Calculated properties

Crystal & System & Method & Zero-point correction to the activation barrier (from the adsorbed state) [eV] & Zero-point correction to the transition-state energy (relative to the separated reactants) [eV] & Zero-point correction to the adsorption energy before reaction [eV] & Zero-point correction to the reaction energy (from the separated reactants to the product) [eV] \\
\hline
Si(111) capped by a monolayer of F, one on each topmost Si & etch step F2(g) → F (on a further Si) + F (on its neighbour Si and a further Si), with the surface's Si-Si parted (the first reaction of F2 near the Si-Si back bond of (*Si)3SiF), cell area 1.15 nm² & r2SCAN+rVV10 & -0.02 & 0.00 & 0.02 & 0.06 \\